DFT results

According to HSE06@PBE, KSrCl3 (space group P4/mbm) has a calculated band gap of 6.00 eV.
At the PBE level, Rb$_4$HCl$_3$ (space group #123) shows a cell volume per atom of 35.6 A^3/atom.
At the PBEsol level, CuY$_2$O$_4$ (space group #139) shows a cell volume per atom of 12.1 A^3/atom.
According to r²SCAN, GaAlP2 (space group Cm) (+2.4% uniaxial strain along [010]) has a reciprocal of the direction-averaged inverse hole effective mass of 0.374 mₑ, an elastic strain energy of 5.130 meV/atom and a uniaxial stress (+ tensile, − compressive) of 3.341 GPa.